compound; symmetry; system; theory; remark; result
defect complex of an oxygen vacancy and an added sulfur atom near the a-HfO2/a-InGa3Zn2O8 heterointerface; -; 0.2 Å into the a-HfO2 from interface 1; r2SCAN; "one site in one model; the glass itself may hold the carrier; the passivant doesn't stay bonded at the defect; the defect moves or rebonds away from this site; includes a wider rearrangement of the stack; an unsure charge correction; the same calculation in HSE06 missed its lab check"; E(+6/+4) − E_V, with E_V of amorphous InGa3Zn2O8 1.57 eV
AlP (F-43m) with Cd on 6.25% of the Al sites (1.5×10²¹ cm⁻³); -; periodic array of neutral dopants, at the undoped r2SCAN lattice, no spin-orbit coupling; LAK on r2SCAN geometries; the same calculation in HSE06 missed its lab check; "calculated shift in band-gap energy when the undoped host is given as many holes, balanced by a uniform negative background charge 0.050 eV; m*_opt (undoped host + jellium, same hole concentration) 0.698 m₀; unscreened plasma energy E_p of the host crystal with the same hole density compensated by jellium instead of dopant ions 1.73 eV"
Ge-I; -; Se_Ge, charge-state-specific ground-state geometry; r2SCAN; -; elastic dipole P at charge +1, Fermi level at the valence band maximum, with P_ij = P δ_ij (positive for expansion of the host) 5.3 eV
amorphous HfO2 with 6.7 F atoms/nm²; -; "surface Hf atom (bonded to 3 O and 3 F; 2.7 Å below the adsorbate-free surface's top heavy atom) beside intact adsorbed N2H4, θ = 0.84 nm⁻²"; r2SCAN ΔSCF on r2SCAN+rVV10 geometries; "its lab check passed, but had no case like this; one small patch, and a learned potential made the glass; the surface is metastable, as it has a lower form; its calibration, in a metal, may not carry over; a bond of the surface opens; less sure for a transition metal in a compound"; BE(Hf 4f7/2) relative to E_vac of the surface prior to adsorption (single-line experimental calibration) 22.76 eV
the transition state in the aqueous cleavage of the Zr-O bond of Zr(OH)3-OZr(OH)3 (a cluster model of ZrO2) by water; -; "3 further explicit waters, in pure water, hydrolysis; at this point: Zr-O breaks"; B3LYP-D4/C-PCM; -; "Zr-O bond distance (bond to the leaving group) 2.759 angstrom; absolute value of the imaginary frequency 56 1/cm"
SiH3N(CH3)2 on the Ni/Si-terminated (111) surface of NiSi at an initial N(CH3)2 coverage of 3.5 nm⁻²; -; surface cell area 1.16 nm²; r2SCAN+rVV10//rev-vdW-DF2; "the same calculation in rev-vdW-DF2 missed its lab check on clean surfaces; an adsorbed state may be short-lived; it may split as it lands; it binds differently on the clean surface"; adsorption energy penalty vs. the clean surface (positive = weaker binding) 0.98 eV
(CH3)2NNH2* → CH3N(CH2)NH2* + H* reaction on toluene-precovered (1.1 toluene/nm²) Mo(110); -; surface cell area 1.75 nm²; harmonic transition-state theory on RPBE//rev-vdW-DF2; "any barrier to entering the layer is left out; may be too fast, as any rise to the separated fragments isn't counted"; log10 of the reactive sticking probability at 300 °C, assuming no blocking by the layer -7.1
Ru deposition on an Ru(10-11) substrate by thermal ALD with sequential exposures to Ru(MeNC(Me)NMe)2(CO)2 and CH3OH; -; doses: 10 Pa for 2 s then 100 Pa for 10 s, with 5 s purges, Me-amd: N,N'-dimethylacetamidinate; a mean-field microkinetic model on RPBE//rev-vdW-DF2 (worse than guessing on published processes); "this model missed its lab check; the precursor already loosens a ligand as it lands; the model has no sink for the precursor's carbon, so any that stays limits growth; no growth of Ru; that may be false, as this functional puts deposition too far uphill"; "net areal density of Ru atoms added per cycle at 300 °C 0.00 atoms/nm²; net areal density of Ru atoms added per cycle at 400 °C 0.00 atoms/nm²"
complex of one nitrogen vacancy and 2 hydrogen atoms near the interface of Si3N4 on Si(001); -; 0.3 Å into the a-Si3N4 from interface 1; TASK; "one site in one model; the same calculation in HSE06 missed its lab check"; thermodynamic charge-state transition energy (+1/-1) from the top of the silicon valence band 0.65 eV
interstitial H near the interface of orthorhombic HfO2(100) on amorphous Al2O3; -; 3.5 Å into the amorphous Al2O3 from interface 1, bonded to 1 O at charge +1, bonded to 2 Al at charge -1; r2SCAN; "one site in one model; shallow levels aren't counted; its depth differs with its charge"; "most stable charge state for E_F at the valence band maximum of orthorhombic HfO2 1 e; stable charge q for E_F at the CBM of orthorhombic HfO2 -1 e"
β-Ga2O3; No. 12; Fe_Ga, octahedral Ga site, charge state +1, 2 unpaired electrons, no free-carrier scattering, 1×10²⁰ cm⁻³; HSE06 (partly with r2SCAN force constants) + T-matrix and Boltzmann transport; "the same calculation in r2SCAN missed its lab check on dopants that give free carriers; the defect's scattering is probably a little low; leaves out scattering by the defect's spin or reorientation; the change in the bonds probably reaches beyond the atoms calculated"; "average phonon-defect relaxation rate 1/τ at 1.5 THz, force-constant change only 0.41 ns⁻¹; average phonon-defect relaxation rate 1/τ at 2 THz, force-constant change only 2.2 ns⁻¹; average phonon-defect relaxation rate 1/τ at 3 THz, force-constant change only 7.8 ns⁻¹; average phonon-defect relaxation rate 1/τ at 4 THz, force-constant change only 33 ns⁻¹; average phonon-defect relaxation rate 1/τ at 6 THz, force-constant change only 37 ns⁻¹"
HfF4(-111); -; reaction Hf* + 4 F* + 4 Zn(C2H5)2(g) → Hf vacancy + Hf(C2H5)4(g) + 4 ZnF(C2H5)(g) at a top Hf atom (originally bonded to 6 F), 1.78 nm² cell; HSE06-D3(BJ)//r2SCAN+rVV10; r2SCAN+rVV10 missed its lab check on which materials etch; overall energy of reaction per atom etched 7.61 eV
V_O+2H defect near the interface of Al2O3 on GaAs(001) with an Ga-terminated surface; -; 0.1 Å into the amorphous Al2O3 from interface 1, the upper cation-terminated (001) face of GaAs against Al2O3; HSE06; one site in one model; total spin moment in charge state -2 0.00 Bohr magnetons
AlP (F-43m) with Sn on 6.25% of the Al sites (1.5×10²¹ cm⁻³); -; periodic array of neutral dopants, at the undoped r2SCAN lattice, no spin-orbit coupling; LAK on r2SCAN geometries; not checked against measurements; "rigid-band E_F − E_CBM of the pure host at equal electron concentration 0.477 eV; N(E_F) of the undoped host with rigid bands filled to the same electron concentration 5.8e+21 per eV per cm³"
a-Ta2O5 (4.7 OH/nm²); -; etch step *Ta + *OH + HF(g) → *Ta-F + H2O(g) (HF turning OH into H2O), site Ta initially bonded to O at 1.90, 1.90, 1.90, 2.04, 2.09 and 2.10 Å, 1.27 nm² cell; r2SCAN+rVV10; "not checked against measurements; a better way to the gas may need less; a higher saddle may lie on the way; one patch of a glass that a learned potential made; other bonds change too; the saddle covers only a later part of the step; the surface is metastable, as it has a lower form"; overall activation barrier including desorption (largest uphill energy difference from any state to a later one) 1.46 eV
reaction Rh(MeCp)(chd)* → Rh(cyclo[C(CH2)CHCHCHCH])(chd)* + H* on Rh(211) precovered with 7.9 O per nm²; -; 1.78 nm² cell, chd: 1,3-cyclohexadiene; rev-vdW-DF2; "this method missed its lab check on clean surfaces' barriers; the layer rearranges into a higher form than its reference, and a lower one may exist"; apparent activation energy relative to the gas-phase reactant -0.65 eV
ordered Mg0.25Zn0.75Se; No. 215; C_Zn, ordered phase of the alloy; r2SCAN; the spin is unsure; "unpaired-electron count n_unp at a net charge of +2 0.0; unpaired-electron count n_unp at a net charge of +1 1; unpaired-electron count n_unp at a net charge of 0 0.0; unpaired-electron count n_unp at a net charge of -1 1; unpaired-electron count n_unp at a net charge of -2 2; unpaired-electron count n_unp at a net charge of -3 1"
bare GaSb(110); -; "etch step *GaF + HF(g) → *GaF-F + H (on 1 Sb), where F is shared with Ga (HF splitting its H-F bond; once the site has reacted with 1 HF), 1.58 nm² cell"; r2SCAN+rVV10; -; "Ga-F distance at the transition state (a bond that the reaction forms) 1.92 Å; scissile F–H bond length in the transition structure 1.36 angstrom; TS imaginary frequency (lower bound) 526 1/cm"
oxidation of the Si–H bond in the silicon cluster model SiH2(SiH3)–H by peracetic acid in water; -; 3 additional explicit water molecules, 1 M etchant, single-step oxidation; r2SCAN-D4/SMD//B3LYP-D4; "this method missed its lab check; another saddle is lower in this method"; "overall free-energy barrier ΔG‡ (25 °C, largest climb from the reactants or any earlier minimum) 94.4 kJ/mol; per-bond log10 TST rate (rate in s⁻¹) for 1 M etchant at T = 25 °C -3.7"
rupture of the Si–N linkage upon H2PO4⁻ attack on Si(OH)3–NHSi(OH)3 (a molecular model of silicon nitride) in aqueous media; -; 3 additional explicit water molecules, 1 M etchant, associative mechanism; ωB97M-V/C-PCM//B3LYP-D4; "this method missed its lab check; ωB97M-V's Si-N barriers are far below those from measured etch rates"; "overall free-energy barrier ΔG‡ (25 °C, largest climb from the reactants or any earlier minimum) 65.9 kJ/mol; per-bond log10 TST rate (rate in s⁻¹) for 1 M etchant at T = 25 °C 1.2"
a single O adatom on Ta(100); -; -; r2SCAN+rVV10; -; "closest Ta separation at the energetically most favourable adsorption site 2.26 angstrom; adsorption height at the most stable site, measured from the clean surface's topmost atom 0.61 angstrom; net atomic charge from Bader analysis at the most stable site -1.36 e; abs(μ_spin) on the adatom (Hirshfeld, lowest site) 0.00 Bohr magnetons"
the reaction IrCp(CO)2* → Ir(CO)2* + (Cp)* on Ir(111) precovered with 5.6 NH per nm²; -; 1.61 nm² cell; harmonic transition-state theory on RPBE//rev-vdW-DF2; "the layer rearranges into a lower form than its reference; the layer has a lower arrangement that the search missed; the barrier may be too high, as the path starts above the reactants' lowest state; counts from the reactant's rearranged layer; the top may be too high, as its layer is in a higher form than the reactant's; the search may have missed a lower arrangement of the layer; no saddle was found on the path; may be too fast, as any rise to the separated fragments isn't counted"; "lg(k_fwd/s⁻¹) at 200 °C -9.8; lg(k_fwd/s⁻¹) at 300 °C -5.5; lg(k_fwd/s⁻¹) at 400 °C -2.4"
AlI3 adsorbed on Al/Ir-terminated IrAl(110) precovered with 4.9 I per nm²; -; 1.02 nm² cell; RPBE//rev-vdW-DF2; the same calculation in rev-vdW-DF2 missed its lab check on clean surfaces; adsorbate binding energy (negative = attractive) 1.06 eV
ZB Zn0.67Mg0.33O containing scandium dopants on 12.5% of cation sites and compensating cation vacancies at a site fraction of 6.25%; -; no applied stress, one SQS realization with cell contents Zn23Mg16Sc6O48; r2SCAN+rVV10; -; "Zn effective coordination number 3.9; mean bond distance of Zn to its bonded neighbours 1.969 angstrom; Mg effective coordination number 4.0; mean bond distance of Mg to its bonded neighbours 1.962 angstrom; Sc effective coordination number 4.1; mean bond distance of Sc to its bonded neighbours 1.999 angstrom"
the aqueous half-reaction [PtCl(OH)5]²⁻ + 2 H⁺ + 2 e⁻ ⇌ [PtCl(OH)3]²⁻ + 2 H2O; -; -; ωB97M-V/SMD//B3LYP-D4 with 12 explicit outer waters plus a DLPNO-CCSD(T) correction found without them; the method's mean absolute error on like measurements is 0.08 V; E° vs SHE 0.87 V
tetragonal PbTiO3; -; Li_Ti; DD-RSH-CAM; a further charge may be stable; "maximum stable charge state 0.00 e; lowest value of q among the stable charge states -3 e"
amorphous SiO2 with 4.1 F per nm²; -; "C atom (bonded to 3 H and N; one of 6 alike) of intact adsorbed HfCp(NMe2)3, coverage 0.69 per nm²"; HSE06 ΔSCF on r2SCAN+rVV10 geometries; "its lab check passed, but had no case like this; one small patch, and a learned potential made the glass; the surface is metastable, as it has a lower form"; BE(C 1s) relative to E_vac of the surface prior to adsorption (single-line experimental calibration) 291.34 eV
BP; F-43m; C on B's site at the coherent twin boundary on (111), a rotation twin, charge +1, relative to its site in the bulk on the polar fault's lower-energy side; r2SCAN (VASP); "not checked against measurements; uncertain by about 0.005 eV from the potential step across the fault"; "site energy at 1.0 Å from the fault center toward the anion face (hexagonal stacking) 0.043 eV; site energy at 1.6 Å from the fault center toward the cation face (cubic stacking) 0.078 eV; site energy at 3.6 Å from the fault center toward the anion face (cubic stacking) 0.014 eV; site energy at 4.3 Å from the fault center toward the cation face (cubic stacking) 0.042 eV; site energy at 6.9 Å from the fault center toward the cation face (cubic stacking) 0.045 eV"
nitrogen vacancy (V_N) in the vicinity of the Al2SiO5/GaN(0001) interface; -; 6.2 Å into the GaN from interface 2 (N-face (000-1) GaN against Al2SiO5), site bonded to 4 Ga; HSE06; "one site in one model; a metastable level; this method missed its lab check"; "E(+2/+1) − E_V, with E_V of amorphous Al2SiO5 1.30 eV; separation between the amorphous Al2SiO5 conduction-band edge and the +2/+1 trap level, E_C − E_t 4.42 eV"
amorphous Ga-Zn-O with Ga:Zn = 1:5; -; Zn atom (bonded to 4 O at 1.88 to 2.14 Å), defect-free, melt-quenched sample 3; LAK on r2SCAN geometries; "such values missed their lab check; a learned potential made the glass"; nuclear quadrupole coupling constant C_Q of ⁶⁷Zn 27.9 MHz
HBr-adsorbed β-Si3N4(10-10) (4.5 molecules/nm², initially bare); -; 1.32 nm² surface cell; r2SCAN+rVV10; a rebuilt layer, which a real surface needn't reach; back bonds broken per computational cell 3
the gas-phase ligand exchange WOF4 + SiH(CH3)3 → WH(O)F3 + SiF(CH3)3; -; -; ωB97M-V//ωB97X-D3(BJ); not checked against measurements; enthalpy barrier at 298 K with respect to the free reactants on the singlet potential energy surface 51.4 kJ/mol